Relaxed structures from a DFT study of F on As's site in Al2SbAs (P-4m2)

They can include metastable forms and reference structures, such as a clean host or a free molecule. Learned potentials proposed many of the starting structures, and made any amorphous part.

A periodic cell (Al24As11FSb12, charge +2), relaxed in r2SCAN+rVV10:
48
Lattice="-4.1789 -8.3578 -5.9181 4.1789 -8.3578 5.9181 -8.3578 4.1789 5.9181" pbc="T T T"
As -6.444 -6.262 -2.937
Al -1.85 -8.378 -1.753
Al -6.331 -4.124 -1.663
Al -2.099 -12.493 -1.62
Al -6.248 -8.402 -1.647
Al -2.121 -3.565 -1.235
Sb -4.042 -8.269 -0.217
Sb -8.363 -4.266 -0.011
Sb -4.283 -4.19 -0.005
Al -0.632 -14.593 1.228
Al -4.173 -10.364 1.46
Al -8.287 -6.377 1.547
Al -0.095 -10.392 1.624
Al -4.151 -6.314 1.56
Al -0.049 -6.3 1.641
Al -4.207 -2.078 1.596
Al 0.013 -2.09 1.603
Al -8.316 -2.334 1.724
As -6.238 -10.42 2.896
As -2.172 -10.396 2.944
As 2.039 -10.298 2.916
As -10.388 -6.279 2.882
F -9.664 -2.877 2.94
As -2.089 -2.117 2.915
As -6.223 -6.323 2.952
As -2.132 -6.317 2.996
As -6.241 -2.136 3.022
Al -6.237 -12.486 4.27
Al -6.229 -8.402 4.323
Al 2.041 -8.244 4.322
Al -6.18 -4.247 4.339
Al -2.089 -4.193 4.291
Al -6.237 -0.01 4.319
Al -2.191 -8.389 4.413
Sb -8.344 -8.264 5.904
Sb -0.046 -8.344 5.928
Sb -8.283 -4.168 5.913
Sb -4.127 -4.25 5.941
Sb -0.007 -4.156 5.882
Sb -4.133 -0.09 5.885
Sb -8.323 -0.034 5.934
Sb -4.277 -8.514 6.105
Al -4.194 -6.317 7.534
Al -0.146 -6.237 7.487
Al -4.178 -2.142 7.502
As -2.154 -6.268 8.921
As -6.272 -2.029 8.854
Sb -4.155 -4.198 11.803

A periodic cell (Al24As11FSb12), relaxed in r2SCAN+rVV10 with forces of up to 0.12 eV/Å left:
48
Lattice="-4.1789 -8.3578 -5.9181 4.1789 -8.3578 5.9181 -8.3578 4.1789 5.9181" pbc="T T T"
Al -4.045 -6.603 -3.914
As -2.127 -10.512 -2.918
As -6.341 -6.292 -2.888
Al -2.477 -8.208 -1.953
Al -1.921 -4.111 -1.808
Al -6.356 -8.391 -1.56
Al -2.062 -12.622 -1.499
Al -6.323 -4.168 -1.546
Sb -0.254 -8.342 -0.241
Sb -4.077 -4.279 -0.168
Sb -4.25 -8.424 0.005
Sb -0.044 -0.053 0.035
Sb -8.395 -8.302 0.067
Sb 0.053 -12.766 0.19
Sb -8.416 -4.027 0.162
Al -0.092 -10.456 1.452
Al -4.207 -6.306 1.549
Al -0.037 -6.346 1.508
Al -4.109 -2.167 1.49
Al -4.217 -10.493 1.608
Al 0.001 -2.177 1.576
Al -8.394 -6.208 1.651
Al -8.236 -1.818 1.667
As -2.111 -10.469 2.941
As -2.104 -6.276 2.905
As 2.045 -6.29 2.935
As -2.088 -2.112 2.941
F -9.499 -1.145 2.879
As -6.292 -10.444 2.996
As -6.277 -6.266 2.972
As -6.161 -2.081 2.953
Al -2.075 -8.358 4.256
Al 2.077 -8.361 4.309
Al -6.343 -4.171 4.319
Al -2.115 -4.196 4.289
Al -6.228 0.015 4.321
Al -6.287 -12.514 4.391
Al -6.311 -8.359 4.367
Sb -0.017 -8.384 5.895
Sb -4.142 -8.242 5.856
Sb -0.04 -4.223 5.928
Sb -4.217 -4.103 5.886
Sb -8.353 -0.05 5.867
Al -0.025 -6.307 7.52
Al -4.156 -6.173 7.476
Al -4.2 -2.06 7.537
As -6.308 -6.201 8.737
As -2.098 -6.236 8.906

A periodic cell (Al24As11FSb12, charge +1, atomic moments summing to 0.3 μB), relaxed in r2SCAN+rVV10 with forces of up to 0.13 eV/Å left:
48
Lattice="-4.1789 -8.3578 -5.9181 4.1789 -8.3578 5.9181 -8.3578 4.1789 5.9181" pbc="T T T"
As -6.409 -6.249 -2.913
Al -1.895 -8.386 -1.758
Al -2.115 -12.504 -1.623
Al -6.253 -8.389 -1.628
Al -6.307 -4.124 -1.619
Al -2.185 -4.003 -1.619
Sb -4.055 -8.277 -0.18
Sb -8.369 -4.237 -0.003
Sb -4.234 -4.166 -0.004
Sb -0.065 -4.195 -0.049
Al -0.373 -14.539 1.451
Al -4.163 -10.366 1.49
Al -0.052 -10.385 1.622
Al -8.309 -6.351 1.558
Al -4.167 -6.286 1.555
Al -0.043 -6.261 1.606
Al -4.189 -2.071 1.587
Al -0.029 -2.095 1.56
Al -8.328 -2.293 1.733
As -6.239 -10.417 2.909
As 2.057 -10.326 2.942
As -10.431 -6.287 2.861
As 2.075 -6.224 2.938
F -9.64 -2.91 2.939
As -2.095 -2.107 2.93
As -2.145 -10.404 2.951
As -6.236 -6.309 2.953
As -2.129 -6.31 2.983
As -6.233 -2.123 3.015
Al -6.26 -12.489 4.289
Al -6.241 -8.386 4.331
Al 2.053 -8.265 4.344
Al -6.201 -4.229 4.336
Al -2.092 -4.193 4.289
Al -6.278 -0.007 4.336
Al -2.18 -8.382 4.4
Sb -8.341 -12.502 5.927
Sb -8.365 -8.259 5.896
Sb -0.04 -8.329 5.934
Sb -8.31 -4.16 5.905
Sb -4.133 -4.229 5.939
Sb -0.014 -4.155 5.899
Sb -4.154 -0.071 5.892
Sb -4.263 -8.489 6.088
Al -4.202 -6.298 7.537
Al -0.108 -6.232 7.507
Al -4.181 -2.125 7.514
As -2.143 -6.258 8.92

A periodic cell (Al48As23FSb24, charge +2), relaxed in r2SCAN+rVV10:
96
Lattice="0 8.3578 11.8363 8.3578 -12.5367 0 8.3578 12.5367 0" pbc="T T T"
Sb 8.33 4.205 0.014
Sb 4.091 4.059 0.175
Al 7.704 -10.409 1.224
Al 4.224 -2.13 1.547
Al 8.285 -6.187 1.621
Al 8.358 -2.057 1.581
Al 12.532 -2.088 1.569
Al 8.327 2.107 1.585
Al 12.396 2.102 1.569
Al 4.197 6.269 1.605
Al 8.352 6.294 1.598
Al 12.495 6.282 1.582
Al 8.347 10.436 1.618
Al 4.21 1.869 1.724
As 10.422 -6.091 2.921
As 10.449 -2.01 2.933
F 2.878 1.301 2.947
As 10.489 10.434 2.898
As 6.253 10.452 2.943
As 6.214 -6.213 2.96
As 6.278 -2.071 2.951
As 6.283 2.076 3.014
As 10.377 2.131 2.978
As 14.45 2.116 2.999
As 6.269 6.294 2.966
As 10.431 6.298 2.963
Al 2.329 -0.02 4.176
Al 6.253 -4.134 4.335
Al 10.435 -4.031 4.344
Al 10.48 0.046 4.322
Al 14.642 -0.016 4.306
Al 6.288 4.209 4.307
Al 10.418 4.219 4.332
Al 14.548 4.254 4.3
Al 6.266 8.379 4.328
Al 10.448 8.379 4.327
Al 6.346 -0.017 4.355
Al 2.047 4.84 4.706
Sb 8.496 12.647 5.725
Sb 8.344 -4.141 5.924
Sb 4.252 0.013 5.931
Sb 8.42 0.008 5.94
Sb 12.573 0.023 5.914
Sb 4.214 4.188 5.93
Sb 8.342 4.2 5.939
Sb 12.502 4.196 5.936
Sb 16.605 4.182 5.946
Sb 4.175 8.391 5.915
Sb 8.356 8.406 5.912
Sb 12.527 8.384 5.924
Al 8.396 10.553 7.425
Al 8.322 -6.218 7.531
Al 8.359 -2.067 7.534
Al 4.147 2.093 7.531
Al 8.372 2.098 7.522
Al 12.534 2.097 7.524
Al 4.176 6.319 7.528
Al 8.351 6.31 7.506
Al 12.512 6.295 7.515
Al 4.192 10.478 7.511
Al 12.534 10.46 7.527
Al 8.351 14.592 7.517
As 6.297 10.517 8.836
As 6.27 -2.058 8.893
As 10.458 -2.067 8.877
As 6.259 2.128 8.851
As 10.454 2.082 8.905
As 2.068 6.286 8.869
As 6.265 6.3 8.87
As 10.43 6.282 8.877
As 14.598 6.278 8.884
As 10.435 10.486 8.855
As 6.25 14.595 8.9
As 10.423 14.645 8.876
Al 6.219 0.052 10.219
Al 2.077 4.201 10.235
Al 6.273 4.207 10.224
Al 10.449 4.189 10.238
Al 14.629 4.175 10.233
Al 2.106 8.389 10.212
Al 6.3 8.415 10.189
Al 10.425 8.384 10.21
Al 14.6 8.375 10.228
Al 10.406 12.554 10.234
Al 10.466 -0.014 10.265
Al 6.201 12.515 10.32
Sb 8.339 0.109 11.822
Sb 4.182 4.157 11.795
Sb 8.356 4.215 11.822
Sb 12.539 4.162 11.824
Sb 0.017 8.326 11.827
Sb 4.202 8.315 11.789
Sb 8.351 8.386 11.823
Sb 12.511 8.367 11.816
Sb 12.496 12.552 11.825
Sb 8.356 16.734 11.831

A periodic cell (Al48As23FSb24), relaxed in r2SCAN+rVV10:
96
Lattice="0 8.3578 11.8363 8.3578 -12.5367 0 8.3578 12.5367 0" pbc="T T T"
Sb 8.447 -8.626 0.231
Sb 4.078 0.149 0.161
Al 4.239 6.335 1.535
Al 8.303 10.375 1.516
Al 8.374 -6.359 1.582
Al 4.125 -2.064 1.6
Al 8.332 -2.136 1.573
Al 12.528 -2.07 1.562
Al 8.401 2.072 1.574
Al 12.551 2.077 1.579
Al 8.373 6.243 1.578
Al 12.547 6.273 1.592
Al 4.299 2.355 1.694
Al 8.526 -10.83 1.962
As 10.509 -6.205 2.896
As 6.239 -2.098 2.935
As 10.432 -2.088 2.92
F 3.101 3.061 2.942
As 6.241 10.436 2.94
As 10.364 10.412 2.907
As 6.282 -6.292 2.954
As 14.603 2.021 2.975
As 6.356 2.117 2.995
As 10.464 2.082 2.955
As 6.29 6.271 2.952
As 10.452 6.258 2.953
Al 10.059 12.692 3.922
Al 2.389 4.269 4.202
Al 6.266 -4.19 4.298
Al 10.46 -4.151 4.309
Al 6.176 -0.01 4.311
Al 10.373 -0.014 4.303
Al 14.671 4.131 4.295
Al 10.487 4.173 4.324
Al 6.26 8.362 4.314
Al 10.418 8.354 4.308
Al 14.522 -0.036 4.357
Al 6.364 4.208 4.353
Sb 3.912 0.088 5.655
Sb 0.178 4.1 5.725
Sb 8.365 -4.191 5.888
Sb 8.276 -0.017 5.9
Sb 12.431 -0.036 5.932
Sb 12.588 4.164 5.912
Sb 8.341 8.334 5.917
Sb 4.177 8.354 5.919
Sb 12.526 8.375 5.885
Sb 8.289 12.485 5.893
Sb 4.302 4.186 5.982
Sb 8.423 4.177 5.967
Al 8.431 -6.33 7.411
Al 12.46 10.548 7.373
Al 8.394 14.609 7.427
Al 8.336 -2.105 7.501
Al 4.195 2.005 7.472
Al 8.35 2.054 7.525
Al 12.512 2.064 7.507
Al 4.197 6.293 7.547
Al 12.544 6.275 7.48
Al 4.142 10.429 7.534
Al 8.337 10.421 7.51
Al 8.346 6.28 7.552
As 6.21 -2.062 8.805
As 14.674 6.244 8.783
As 10.44 10.451 8.843
As 6.293 14.63 8.794
As 10.462 14.614 8.836
As 10.412 -2.111 8.894
As 6.279 2.004 8.91
As 10.428 2.047 8.902
As 2.1 6.269 8.881
As 6.253 6.291 8.945
As 10.46 6.263 8.869
As 6.244 10.434 8.88
Al 14.599 8.357 10.146
Al 6.25 4.14 10.233
Al 2.092 4.158 10.215
Al 10.432 4.163 10.226
Al 14.632 4.171 10.164
Al 10.438 8.359 10.214
Al 10.476 12.534 10.213
Al 6.323 12.554 10.179
Al 6.366 -0.093 10.338
Al 10.405 -0.042 10.295
Al 2.051 8.356 10.282
Al 6.189 8.4 10.334
Sb 8.347 4.105 11.826
Sb 4.165 4.198 11.832
Sb 12.554 4.228 11.772
Sb 8.349 8.329 11.828
Sb 16.639 8.318 11.806
Sb 12.535 8.367 11.789
Sb 8.387 12.515 11.811
Sb 12.56 12.538 11.831
Sb 4.229 12.619 11.758
Sb 8.339 16.648 11.776

A periodic cell (Al48As23FSb24, charge +1, atomic moments summing to 0.3 μB), relaxed in r2SCAN+rVV10:
96
Lattice="0 8.3578 11.8363 8.3578 -12.5367 0 8.3578 12.5367 0" pbc="T T T"
Sb 8.335 4.2 0.014
Sb 0.035 0.043 0.064
Sb 4.103 4.046 0.171
Al 8.043 -10.334 1.51
Al 8.316 -6.194 1.599
Al 4.227 -2.141 1.55
Al 8.365 -2.065 1.584
Al 12.538 -2.102 1.578
Al 8.344 2.098 1.588
Al 12.451 2.094 1.578
Al 4.172 6.257 1.608
Al 8.347 6.289 1.607
Al 12.515 6.268 1.595
Al 8.357 10.447 1.604
Al 4.224 1.864 1.729
As 10.415 -6.148 2.932
As 10.453 -2.047 2.942
F 2.946 1.218 2.95
As 6.265 10.446 2.948
As 10.49 10.407 2.903
As 6.239 -6.242 2.964
As 6.285 -2.087 2.956
As 6.301 2.067 3.016
As 10.406 2.111 2.973
As 14.496 2.118 3.007
As 6.258 6.276 2.969
As 10.435 6.279 2.965
Al 2.329 -0.053 4.191
Al 6.266 -4.161 4.334
Al 10.434 -4.097 4.338
Al 10.486 0.021 4.321
Al 14.649 -0.01 4.31
Al 6.25 4.191 4.332
Al 10.416 4.199 4.336
Al 14.56 4.227 4.342
Al 1.96 4.377 4.32
Al 6.263 8.367 4.324
Al 10.452 8.357 4.332
Al 6.346 -0.028 4.357
Sb 8.499 12.626 5.741
Sb 4.102 4.172 5.849
Sb 8.351 -4.158 5.931
Sb 4.256 -0.008 5.945
Sb 8.424 -0.003 5.945
Sb 12.576 0.004 5.92
Sb 8.331 4.189 5.937
Sb 16.639 4.189 5.945
Sb 4.173 8.374 5.913
Sb 8.355 8.388 5.913
Sb 12.538 8.367 5.926
Sb 12.493 4.195 5.952
Al 8.401 10.535 7.432
Al 8.336 -6.24 7.529
Al 8.368 -2.082 7.54
Al 4.153 2.112 7.496
Al 8.371 2.091 7.527
Al 12.536 2.086 7.526
Al 4.142 6.272 7.483
Al 8.352 6.293 7.51
Al 12.53 6.291 7.537
Al 12.544 10.439 7.537
Al 4.191 10.457 7.517
Al 8.347 14.601 7.501
As 6.253 2.113 8.846
As 6.243 6.274 8.84
As 6.301 10.5 8.839
As 6.279 -2.074 8.9
As 10.462 -2.084 8.893
As 10.456 2.073 8.906
As 2.069 6.279 8.878
As 10.434 6.277 8.882
As 14.621 6.286 8.909
As 10.441 10.476 8.865
As 6.255 14.586 8.9
As 10.429 14.635 8.863
Al 6.223 0.034 10.224
Al 2.076 4.184 10.231
Al 6.267 4.194 10.211
Al 10.448 4.182 10.24
Al 14.631 4.168 10.232
Al 2.094 8.372 10.243
Al 6.296 8.384 10.176
Al 10.438 8.376 10.223
Al 10.416 12.555 10.236
Al 10.462 -0.018 10.278
Al 14.636 8.384 10.274
Al 6.202 12.505 10.319
Sb 8.33 0.096 11.816
Sb 4.183 4.142 11.798
Sb 8.346 4.218 11.811
Sb 12.541 4.153 11.826
Sb 4.213 8.308 11.791
Sb 8.351 8.375 11.817
Sb 12.525 8.356 11.829
Sb 12.504 12.542 11.831
Sb 8.356 16.728 11.833

A periodic cell (Al24As11FSb12, charge +2), relaxed in r2SCAN+rVV10 with forces of up to 0.20 eV/Å left:
48
Lattice="-4.1789 -8.3578 -5.9181 4.1789 -8.3578 5.9181 -8.3578 4.1789 5.9181" pbc="T T T"
Sb -4.167 -8.353 -5.855
F -2.898 -6.326 -3.078
As -6.331 -6.296 -2.954
Al -6.316 -8.388 -1.63
Al -6.324 -4.203 -1.641
Al -2.07 -12.624 -1.543
Al -2.133 -8.802 -1.38
Al -2.146 -3.755 -1.359
Sb -4.252 -8.369 0.004
Sb -8.393 -4.242 0.026
Sb -4.268 -4.229 0.01
Sb 0.022 -12.585 0.077
Al -7.787 -2.108 1.305
Al -4.211 -10.475 1.603
Al -0.056 -10.447 1.587
Al -8.287 -6.322 1.622
Al -4.141 -6.306 1.621
Al -0.023 -6.289 1.625
Al -4.091 -2.107 1.592
Al 0.009 -2.127 1.576
Al -0.03 -14.656 1.71
As -10.418 -6.407 2.915
As -6.282 -10.465 2.973
As -2.124 -10.448 2.965
As -6.225 -6.324 2.986
As -2.083 -6.285 2.981
As 2.084 -6.29 2.955
As -6.121 -2.113 3.04
As -2.04 -2.131 2.962
Al -6.307 -12.521 4.338
Al -6.291 -8.412 4.347
Al -2.088 -8.368 4.327
Al -6.222 -4.251 4.327
Al -2.083 -4.198 4.337
Al -6.241 0.029 4.322
Al 2.093 -8.307 4.376
Sb -0.013 -8.372 5.936
Sb -4.195 -8.324 5.945
Sb -8.335 -4.161 5.885
Sb -4.163 -4.198 5.942
Sb -0.003 -4.196 5.927
Sb -8.345 -0.061 5.887
Sb -4.179 -0.029 5.936
Al -0.034 -6.275 7.51
Al -4.187 -2.112 7.523
Al -4.148 -6.254 7.558
As -6.292 -6.169 8.837
As -2.086 -6.255 8.911

A periodic cell (Al24As11FSb12, charge +2), relaxed in HSE06:
48
Lattice="-4.1789 -8.3578 -5.9181 4.1789 -8.3578 5.9181 -8.3578 4.1789 5.9181" pbc="T T T"
As -6.442 -6.263 -2.926
Al -1.848 -8.389 -1.747
Al -6.326 -4.119 -1.662
Al -2.107 -12.497 -1.615
Al -6.245 -8.408 -1.647
Al -2.121 -3.523 -1.199
Sb -4.044 -8.273 -0.209
Sb -8.36 -4.271 -0.016
Sb -4.29 -4.191 0.006
Al -0.669 -14.594 1.2
Al -4.174 -10.366 1.457
Al -8.29 -6.373 1.55
Al -0.098 -10.4 1.625
Al -4.146 -6.319 1.561
Al -0.047 -6.296 1.644
Al -4.208 -2.073 1.583
Al 0.001 -2.087 1.605
Al -8.31 -2.338 1.719
As -6.238 -10.421 2.891
As -2.176 -10.393 2.943
As 2.045 -10.3 2.907
As -10.395 -6.287 2.878
As -6.221 -6.322 2.947
F -9.657 -2.884 2.943
As -2.102 -2.122 2.914
As -2.13 -6.318 3.001
As -6.236 -2.143 3.021
Al -6.242 -12.483 4.272
Al -6.228 -8.402 4.319
Al 2.038 -8.252 4.322
Al -6.18 -4.251 4.341
Al -2.084 -4.195 4.293
Al -6.232 -0.009 4.309
Al -2.188 -8.39 4.416
Sb -8.347 -8.264 5.894
Sb -0.042 -8.339 5.926
Sb -8.279 -4.171 5.922
Sb -4.121 -4.241 5.939
Sb -0.01 -4.162 5.891
Sb -4.133 -0.084 5.884
Sb -8.308 -0.024 5.941
Sb -4.277 -8.511 6.099
Al -4.184 -6.312 7.527
Al -0.134 -6.24 7.486
Al -4.179 -2.138 7.502
As -2.144 -6.26 8.917
As -6.272 -2.033 8.858
Sb -4.165 -4.206 11.796

A periodic cell (Al24As11FSb12, charge +1, net moment 1 μB), relaxed in HSE06:
48
Lattice="-4.1789 -8.3578 -5.9181 4.1789 -8.3578 5.9181 -8.3578 4.1789 5.9181" pbc="T T T"
As -6.407 -6.248 -2.917
Al -1.884 -8.397 -1.747
Al -2.113 -12.507 -1.621
Al -6.255 -8.387 -1.627
Al -6.302 -4.129 -1.61
Al -2.188 -4.002 -1.612
Sb -4.059 -8.28 -0.179
Sb -8.369 -4.24 -0.009
Sb -4.231 -4.156 0
Sb -0.066 -4.192 -0.05
Al -0.4 -14.534 1.422
Al -4.163 -10.371 1.491
Al -4.164 -6.28 1.548
Al -0.045 -10.385 1.621
Al -8.31 -6.345 1.556
Al -0.04 -6.258 1.6
Al -4.192 -2.07 1.586
Al -0.024 -2.098 1.554
Al -8.324 -2.304 1.726
As -6.243 -10.419 2.915
As -10.429 -6.289 2.866
F -9.632 -2.925 2.939
As -2.092 -2.105 2.927
As -2.14 -10.41 2.952
As 2.054 -10.324 2.955
As -6.233 -6.309 2.952
As -2.127 -6.305 2.981
As -6.237 -2.121 3.015
Al -6.262 -12.495 4.295
Al -6.243 -8.384 4.337
Al -6.202 -4.227 4.338
Al -2.092 -4.188 4.296
Al -6.278 -0.007 4.343
Al -2.174 -8.382 4.398
Al 2.05 -8.262 4.351
Sb -8.345 -12.503 5.929
Sb -8.368 -8.258 5.895
Sb -0.043 -8.33 5.936
Sb -8.305 -4.161 5.911
Sb -4.138 -4.228 5.937
Sb -0.012 -4.153 5.896
Sb -4.155 -0.061 5.894
Sb -4.262 -8.486 6.088
Al -4.209 -6.295 7.539
Al -0.106 -6.231 7.5
Al -4.181 -2.122 7.506
As -2.142 -6.263 8.915
As -6.281 -2.046 8.856

A periodic cell (Al24As11FSb12), relaxed in HSE06:
48
Lattice="-4.1789 -8.3578 -5.9181 4.1789 -8.3578 5.9181 -8.3578 4.1789 5.9181" pbc="T T T"
Al -4.047 -6.599 -3.913
As -2.126 -10.513 -2.91
As -6.34 -6.291 -2.896
Al -2.474 -8.212 -1.959
Al -1.915 -4.11 -1.797
Al -6.344 -8.385 -1.562
Al -2.047 -12.621 -1.498
Al -6.319 -4.17 -1.549
Sb -0.273 -8.359 -0.241
Sb -4.075 -4.28 -0.167
Sb -4.234 -8.42 0.001
Sb -0.048 -0.036 0.039
Sb -8.39 -8.303 0.065
Sb 0.045 -12.774 0.198
Sb -8.41 -4.033 0.157
Al -0.095 -10.462 1.448
Al -0.04 -6.363 1.504
Al -4.209 -6.304 1.546
Al -4.109 -2.169 1.489
Al -4.216 -10.489 1.605
Al 0.005 -2.161 1.582
Al -8.398 -6.208 1.654
Al -8.239 -1.821 1.662
As -2.112 -10.47 2.94
As -2.106 -6.276 2.902
As 2.04 -6.286 2.936
As -2.088 -2.111 2.944
F -9.496 -1.143 2.883
As -6.289 -10.443 2.998
As -6.28 -6.263 2.972
As -6.165 -2.082 2.951
Al -2.071 -8.359 4.255
Al 2.08 -8.362 4.302
Al -6.357 -4.17 4.323
Al -2.11 -4.197 4.292
Al -6.23 0.017 4.32
Al -6.288 -12.513 4.393
Al -6.327 -8.357 4.369
Sb -4.148 -8.243 5.849
Sb -0.009 -8.384 5.894
Sb -0.028 -4.22 5.926
Sb -4.218 -4.101 5.884
Sb -8.348 -0.048 5.883
Al -0.025 -6.307 7.517
Al -4.164 -6.174 7.476
Al -4.202 -2.058 7.541
As -6.315 -6.208 8.738
As -2.1 -6.234 8.902

A periodic cell (Al24As11FSb12, charge +2), relaxed in DD-RSH-CAM with forces of up to 0.32 eV/Å left:
48
Lattice="-4.1789 -8.3578 -5.9181 4.1789 -8.3578 5.9181 -8.3578 4.1789 5.9181" pbc="T T T"
As -6.443 -6.263 -2.924
Al -1.847 -8.38 -1.754
Al -6.328 -4.119 -1.664
Al -2.105 -12.495 -1.614
Al -6.243 -8.408 -1.647
Al -2.122 -3.531 -1.206
Sb -4.04 -8.27 -0.213
Sb -8.361 -4.269 -0.013
Sb -4.292 -4.195 0.004
Al -0.66 -14.594 1.208
Al -4.174 -10.363 1.454
Al -0.099 -10.399 1.626
Al -8.289 -6.375 1.55
Al -4.146 -6.32 1.561
Al -0.049 -6.298 1.646
Al -4.21 -2.074 1.583
Al 0.001 -2.088 1.606
Al -8.319 -2.339 1.726
As -6.237 -10.42 2.889
As -2.179 -10.391 2.943
As 2.044 -10.3 2.905
As -10.395 -6.284 2.878
As -6.22 -6.323 2.947
F -9.659 -2.882 2.943
As -2.104 -2.122 2.913
As -2.131 -6.32 3.003
As -6.238 -2.143 3.021
Al -6.24 -12.481 4.27
Al -6.226 -8.403 4.318
Al 2.039 -8.251 4.322
Al -6.178 -4.251 4.34
Al -2.083 -4.194 4.292
Al -6.231 -0.009 4.308
Al -2.191 -8.391 4.418
Sb -8.343 -8.263 5.895
Sb -0.042 -8.339 5.925
Sb -8.28 -4.169 5.919
Sb -4.119 -4.242 5.939
Sb -0.01 -4.161 5.892
Sb -4.132 -0.086 5.884
Sb -8.307 -0.027 5.94
Sb -4.279 -8.514 6.103
Al -4.185 -6.314 7.528
Al -0.135 -6.24 7.487
Al -4.179 -2.139 7.503
As -2.145 -6.26 8.918
As -6.272 -2.031 8.859
Sb -4.161 -4.206 11.797

A periodic cell (Al24As11FSb12, charge +1, net moment 1 μB), relaxed in DD-RSH-CAM with forces of up to 0.20 eV/Å left:
48
Lattice="-4.1789 -8.3578 -5.9181 4.1789 -8.3578 5.9181 -8.3578 4.1789 5.9181" pbc="T T T"
As -6.409 -6.245 -2.918
Al -1.871 -8.386 -1.764
Al -2.11 -12.502 -1.622
Al -6.247 -8.385 -1.63
Al -6.303 -4.129 -1.611
Al -2.187 -4.001 -1.615
Sb -4.045 -8.273 -0.188
Sb -8.37 -4.238 -0.006
Sb -4.231 -4.159 0.001
Sb -0.064 -4.19 -0.049
Al -0.418 -14.534 1.409
Al -4.162 -10.365 1.487
Al -4.161 -6.283 1.549
Al -0.045 -10.382 1.627
Al -8.306 -6.349 1.551
Al -0.039 -6.256 1.602
Al -4.199 -2.07 1.586
Al -0.024 -2.098 1.561
Al -8.341 -2.315 1.746
As -6.241 -10.42 2.912
As -10.423 -6.285 2.864
As 2.077 -6.221 2.942
F -9.624 -2.942 2.937
As -2.098 -2.104 2.928
As -2.143 -10.406 2.954
As 2.053 -10.323 2.957
As -6.232 -6.311 2.951
As -2.126 -6.306 2.982
As -6.244 -2.125 3.017
Al -6.262 -12.494 4.294
Al -6.237 -8.388 4.335
Al 2.05 -8.261 4.35
Al -6.198 -4.231 4.339
Al -2.093 -4.188 4.295
Al -6.28 -0.009 4.34
Al -2.181 -8.381 4.404
Sb -8.342 -12.506 5.931
Sb -8.362 -8.253 5.896
Sb -0.045 -8.325 5.936
Sb -8.305 -4.16 5.911
Sb -4.136 -4.229 5.94
Sb -0.012 -4.149 5.895
Sb -4.153 -0.065 5.888
Sb -4.27 -8.498 6.099
Al -4.214 -6.299 7.54
Al -0.11 -6.227 7.502
Al -4.181 -2.121 7.506
As -2.148 -6.262 8.916

A periodic cell (Al24As11FSb12), relaxed in DD-RSH-CAM with forces of up to 0.35 eV/Å left:
48
Lattice="-4.1789 -8.3578 -5.9181 4.1789 -8.3578 5.9181 -8.3578 4.1789 5.9181" pbc="T T T"
Al -4.042 -6.592 -3.909
As -2.126 -10.51 -2.908
As -6.337 -6.289 -2.896
Al -2.47 -8.206 -1.963
Al -1.915 -4.118 -1.805
Al -6.343 -8.385 -1.563
Al -2.046 -12.62 -1.498
Al -6.319 -4.169 -1.548
Sb -0.277 -8.361 -0.242
Sb -4.072 -4.282 -0.17
Sb -4.23 -8.42 -0.001
Sb -0.048 -0.032 0.042
Sb -8.39 -8.301 0.066
Sb 0.046 -12.777 0.199
Sb -8.411 -4.03 0.16
Al -0.095 -10.463 1.448
Al -0.039 -6.365 1.504
Al -4.209 -6.304 1.546
Al -4.111 -2.172 1.489
Al -4.216 -10.489 1.606
Al 0.005 -2.162 1.581
Al -8.398 -6.206 1.655
Al -8.246 -1.821 1.668
As -2.112 -10.471 2.94
As -2.106 -6.277 2.902
As 2.04 -6.287 2.937
As -2.088 -2.111 2.943
F -9.497 -1.145 2.882
As -6.289 -10.443 2.999
As -6.28 -6.263 2.972
As -6.167 -2.083 2.951
Al -2.071 -8.359 4.255
Al 2.081 -8.364 4.301
Al -6.359 -4.17 4.324
Al -2.111 -4.197 4.29
Al -6.23 0.017 4.319
Al -6.287 -12.512 4.394
Al -6.328 -8.356 4.368
Sb -0.008 -8.385 5.894
Sb -4.149 -8.244 5.851
Sb -0.028 -4.22 5.926
Sb -4.219 -4.099 5.884
Sb -8.351 -0.05 5.88
Al -0.024 -6.307 7.518
Al -4.163 -6.173 7.477
Al -4.202 -2.057 7.543
As -6.316 -6.211 8.737
As -2.099 -6.233 8.902

A periodic cell (Al24As11FSb12, charge +1, atomic moments summing to 0.3 μB), relaxed in r2SCAN+rVV10 with forces of up to 0.10 eV/Å left:
48
Lattice="-4.1789 -8.3578 -5.9181 4.1789 -8.3578 5.9181 -8.3578 4.1789 5.9181" pbc="T T T"
As -6.419 -6.243 -2.872
Al -1.898 -4.154 -1.759
Al -2.107 -12.629 -1.575
Al -2.198 -8.539 -1.626
Al -6.314 -8.394 -1.606
Al -6.316 -4.119 -1.519
Sb -4.064 -4.266 -0.157
Sb -4.229 -8.376 -0.007
Sb -8.344 -8.325 0.041
Sb -0.016 -0.058 0.014
Sb -8.427 -4.042 0.163
Al -0.352 -14.678 1.51
Al -4.143 -2.159 1.494
Al -4.204 -10.464 1.588
Al -0.055 -10.444 1.565
Al -4.171 -6.272 1.558
Al -0.024 -6.311 1.573
Al -8.346 -6.236 1.617
Al -0.017 -2.147 1.599
Al -8.313 -1.86 1.716
As -10.452 -6.39 2.94
As -6.245 -6.262 2.95
As -2.1 -6.273 2.932
As 2.071 -6.318 2.941
As -2.105 -2.11 2.929
F -9.616 -1.246 2.927
As -6.275 -10.438 2.972
As -2.12 -10.447 2.959
As -6.195 -2.079 2.959
Al -6.245 -8.351 4.309
Al -2.085 -8.351 4.291
Al 2.073 -8.39 4.301
Al -6.264 -4.181 4.303
Al -2.1 -4.187 4.292
Al -6.21 0.012 4.333
Al -6.256 -12.491 4.359
Sb -8.409 -4.186 5.826
Sb -8.328 -8.379 5.937
Sb -0.009 -8.377 5.903
Sb -4.158 -8.269 5.901
Sb -0.034 -4.194 5.92
Sb -4.181 -4.12 5.898
Sb -8.32 -0.042 5.904
Al -0.093 -6.281 7.5
Al -4.168 -6.183 7.489
Al -4.186 -2.07 7.525
As -6.283 -6.256 8.791
As -2.122 -6.237 8.92
